crystal; method; remark; electron barrier height [eV]; hole barrier height [eV]
AlB2-type YSi2(11-20) deposited on AlAs(110); r2SCAN+rVV10 with HSE06 band edges; this method failed a lab check: a barrier's change between two metals on one substrate; 0.722; 1.26